Computed values

α-cristobalite SiO2(101) with 4.9 single silanols per nm², band of the Si-O stretch of O bonded to Mo and Si (mixed with the Mo-O stretch of O bonded to Mo and Si; one mode per cell) at the reacting site before the step O-MoOCl3* + H2S → O-MoOCl2(SH)* + HCl (earlier: MoOCl4 binds at O-H and loses Cl as HCl), 1.6 nm² cell; PBEsol; mean bond length ⟨r⟩ of the stretching bonds 1.668 Å
amorphous InGaZnO4 with 6.9 OH per nm², band of the O-H stretch of OH bonded to Ga (one mode per cell) at the reacting site after the step O-MoO2Cl* + H2O → O-MoO2(OH)* + HCl (earlier: MoO2Cl2 binds at O-H and loses Cl as HCl), 1.2 nm² cell; rev-vdW-DF2 (remark: one small patch, and a learned potential made the glass; the product may have lower forms); mean bond length ⟨r⟩ of the stretching bonds 0.973 Å
(0001) surface of β-Si3N4 bearing 6.0 NH2 and 6.0 NH per square nanometer, band of the Si-N stretch of NH2 bonded to Si (2 modes per cell) at the reacting site before the step N-H* + SiMe2(NMe2)2 → N-SiMe2(NMe2)* + HNMe2, cell area 1.5 nm²; rev-vdW-DF2; mean bond length ⟨r⟩ of the stretching bonds 1.741 Å
hydroxylated m-HfO2(-111) with 2.3 terminal and 2.3 bridging OH groups per nm², band of the antisymmetric Hf-O stretch of O bonded to four Hf (one mode per cell) at the reacting site before the step O-H* + O-Hf(OH)3* → (O)2Hf(OH)2* + H2O (earlier: HfCl4 binds at O-H and loses Cl as HCl, then H2O replaces the grafted group's Cl with OH, releasing HCl (three times)), cell area 1.3 nm²; rev-vdW-DF2; mean bond length ⟨r⟩ of the stretching bonds 2.216 Å
H-passivated Si(001)-2×1, band of the Si-H stretch of SiH bonded to two Si and Sn (one mode per cell) at the reacting site after the step H* + H* → H2(g) (at neighbouring atoms of two dimers in one row (Si-H and Sn-H)), cell area 2.4 nm²; rev-vdW-DF2 (remark: the product may have lower forms); mean bond length ⟨r⟩ of the stretching bonds 1.510 Å
bare (111)-oriented Ir, band of the antisymmetric C-H stretch of CH3 bonded to Ga (4 modes per cell) at the reacting site after the step GaMe3 → GaMe2* + Me*, cell area 1.0 nm²; PBEsol (remark: the product may have lower forms); mean bond length ⟨r⟩ of the stretching bonds 1.102 Å
SH/H-terminated Ge(100)-(2×1) (one of each per dimer, all SH on the same side of the dimer row), band of the S-H stretch of SH bonded to Ge (one mode per cell) at the reacting site before the step S-H* + HfCl4 → S-HfCl3* + HCl, cell area 1.3 nm²; PBEsol; mean bond length ⟨r⟩ of the stretching bonds 1.358 Å
AlN(10-10) passivated with one NH2 group on every outermost Al and one H atom on every outermost N, band of the antisymmetric N-C stretch of CH3 bonded to N (the higher in wavenumber of 2 such; 2 modes per cell) at the reacting site after the step N-H* + Hf(NMe2)4 → N-Hf(NMe2)3* + HNMe2, cell area 0.9 nm²; r²SCAN+rVV10 (remark: the product may have lower forms); mean bond length ⟨r⟩ of the stretching bonds 1.446 Å
bare (110)-oriented Mo, band of the symmetric Mo-Si stretch of SiH bonded to three Mo (2 modes per cell) at the reacting site after the step Si2H6 → SiH3* + SiH3*, cell area 1.1 nm²; r²SCAN+rVV10 (remark: the product may have lower forms); mean bond length ⟨r⟩ of the stretching bonds 2.523 Å; Cartesian interatomic force constant along the bond 5.6 eV/Å²
hydroxylated m-ZrO2(-111) with 4.5 bridging OH/nm², band of the symmetric Mo-O stretch of O bonded to Mo and Zr (one mode per cell) at the reacting site after the step O-H* + MoO2Cl2 → O-MoO2Cl* + HCl, cell area 1.3 nm²; r²SCAN+rVV10 (remark: the product may have lower forms); mean bond length ⟨r⟩ of the stretching bonds 1.758 Å; Cartesian interatomic force constant along the bond 33.7 eV/Å²
Ru(0001)-(2×2)-O (hcp hollow, 1/4 ML), band of the antisymmetric Hf-N stretch of N bonded to two C and Hf (mixed with the skeletal bend at N bonded to two C and Hf; rock of CH3 bonded to N; one mode per cell) at the reacting site after the step Hf(NMe2)4 → Hf(NMe2)3* + NMe2*, cell area 1.0 nm²; rev-vdW-DF2 (remark: the product may have lower forms); mean bond length ⟨r⟩ of the stretching bonds 2.075 Å
hydroxylated hexagonal La2O3(0001), with 10.0 OH per nm², band of the O-H stretch of weakly hydrogen-bonded OH bonded to three La (the lower in wavenumber of 2 such; one mode per cell) at the reacting site before the step O-HfCl3* + H2O → O-HfCl2(OH)* + HCl (earlier: HfCl4 binds at O-H and loses Cl as HCl), 1.2 nm² cell; rev-vdW-DF2 (remark: one of several forms of this termination); mean bond length ⟨r⟩ of the stretching bonds 0.980 Å
bare (0001) surface of α-Al2O3, band of the symmetric Si-C stretch of CH3 bonded to Si (mixed with the Al-O stretch of O bonded to three Al and Si; one mode per cell) at the reacting site after the step SiMe3Cl → SiMe3* + Cl*, cell area 1.4 nm²; rev-vdW-DF2 (remark: other bonds also changed, which the equation doesn't show; the product may have lower forms); mean bond length ⟨r⟩ of the stretching bonds 1.894 Å
Si0.5Ge0.5(100) with every dimer's Si capped by OH and its Ge by H, the OH groups on alternate sides of the row, band of the symmetric Si-C stretch of CH3 bonded to Si (mixed with the symmetric Si-O stretch of O bonded to two Si; the lower in wavenumber of 2 such; one mode per cell) at the reacting site after the step O-H* + SiMe3(NMe2) → O-SiMe3* + HNMe2, cell area 1.2 nm²; rev-vdW-DF2 (remark: one random arrangement of the alloy; the product may have lower forms); mean bond length ⟨r⟩ of the stretching bonds 1.874 Å